crystal & symmetry & case & theory & remark & ΔE$_{B}$(In 3d) relative to the perfect crystal (initial state, mean of 2 atoms 3.3 Å from the defect centre) [eV] & ΔE$_{B}$(In 3d) relative to the perfect crystal (initial state, mean of 4 atoms 3.5 Å from the defect centre) [eV] & ΔE$_{B}$(In 3d) relative to the perfect crystal (initial state, mean of 2 atoms 3.7 Å from the defect centre) [eV] & In 3d binding energy shift relative to defect-free bulk in the initial-state approximation (single atom 3.8 Å from the defect centre) [eV] & ΔE$_{B}$(In 3d) relative to the perfect crystal (initial state, mean of 2 atoms 3.9 Å from the defect centre) [eV] \\
\hline
bixbyite In2O3 & Ia-3 & Au on In's site, charge 0, on the In site with 6 O at 2.13 to 2.23 Å & r2SCAN & such values missed their lab check, which had only other elements & 0.18 & -0.12 & 0.11 & 0.08 & -0.20 \\